Calculated properties

Pt8InGa2 (space group C2/m) by r2SCAN → unscreened plasma energy of the conduction electrons 3.91 eV, lowest principal unscreened plasma frequency 3.50 eV, energy of the lowest-lying plasmon 20.82 eV, quasi-static Q_LSPR (−ε_1/ε_2) at 633 nm 0.32, solar absorptance of an opaque sample 36 %, luminous transmittance T_lum for a 10 nm thin film 23 %